Computed values

According to HSE06, NaLiAl2Te4 (I-4) (remark: without LO-TO splitting) has a highest zone-center phonon of 327 cm-1.

At the SevenNet-l3i5 (machine-learned potential) level, AlMnSn (P42/mmc) (remark: without LO-TO splitting) shows a highest zone-center phonon of 284 cm-1.

According to PET-MAD-S 1.6 (machine-learned potential), Cs2RbPF6 (Fm-3m) (remark: without LO-TO splitting) has a highest zone-center phonon of 460 cm-1.

According to SevenNet-l3i5 (machine-learned potential), CuAl2-type BFe2 (remark: without LO-TO splitting) has a highest zone-center phonon of 503 cm-1.